Computed values

initially bare Pd(111), after adsorbing 5.1 Cl per nm², 0.79 nm² cell
functional: r2SCAN+rVV10
remark: from a provisional projection; its electronic state is in doubt; r2SCAN+rVV10's magnetism here may be an artefact
mean Cl–Pd pair ICOHP at the fcc adsorption site (added Cl coordinated by 3 Pd): -1.58 eV
mean chlorine–palladium bond order from ICOBI for added chlorine bound to 3 palladium atoms in a face-centered cubic hollow site: 0.24